Q: What does GGA-PBEsol give for Fe<sub>6</sub>GeNi<sub>3</sub>Si<sub>2</sub> (space group Imm2)?
A: The DOS near E<sub>F</sub> (about ±0.4 eV) is 0.852 states/eV per atom, the DOS spin polarization near E<sub>F</sub> is -41.11 %, the Voigt–Reuss–Hill shear modulus is 56.03 GPa, the Hill Young's modulus E<sub>H</sub> is 154.4 GPa, the maximum zone-centre phonon frequency ω<sub>max</sub> of the modelled cell is 332.1 cm⁻¹ and the max. atomic spin moment m<sub>s</sub> is 2.542 Bohr magnetons.

Task: estimate the GGA-PBEsol result for HfN<sub>6</sub>Nb<sub>3</sub>Ti<sub>2</sub> (space group P3m1).
Answer: DOS near E<sub>F</sub> (about ±0.4 eV) 0.349 states/eV per atom, Voigt–Reuss–Hill shear modulus 170.6 GPa, Hill Young's modulus E<sub>H</sub> 432.8 GPa, elastic tensor component C<sub>11</sub> 578.4 GPa, elastic tensor component C<sub>12</sub> 178.8 GPa and elastic tensor component C<sub>13</sub> 165.1 GPa

Q: What does HSE give for C<sub>3</sub>VZr<sub>2</sub> (space group P4/mmm)?
A: The DOS near E<sub>F</sub> (about ±0.4 eV) is 0.284 states/eV per atom.

Q: What does r2SCAN+SOC give for C<sub>3</sub>N<sub>3</sub>Ta<sub>2</sub>Ti<sub>4</sub> (space group P3m1)?
A: The DOS near E<sub>F</sub> (about ±0.4 eV) is 0.318 states/eV per atom.

Q: What does WC give for Ir2Co4AlGa5 (space group I4/mmm)?
A: The DOS near E<sub>F</sub> (about ±0.4 eV) is 0.462 states/eV per atom, the DOS spin polarization near E<sub>F</sub> is 12.47 % and the max. atomic spin moment m<sub>s</sub> is 0.293 Bohr magnetons.

Q: What does r2SCAN+SOC give for In<sub>3</sub>Te<sub>2</sub> (space group C2/m)?
A: The DOS near E<sub>F</sub> (about ±0.4 eV) is 0.327 states/eV per atom.

Q: What does LDA give for ordered TiGe<sub>0.5</sub>Si<sub>0.5</sub> (space group Amm2)?
A: The DOS near E<sub>F</sub> (about ±0.4 eV) is 0.624 states/eV per atom.

Q: What does r²SCAN give for MnInSn (space group Pmmm)?
A: The DOS near E<sub>F</sub> (about ±0.4 eV) is 0.526 states/eV per atom, the maximum zone-centre phonon frequency ω<sub>max</sub> of the modelled cell is 213.2 cm⁻¹ and the max. atomic spin moment m<sub>s</sub> is 3.741 Bohr magnetons.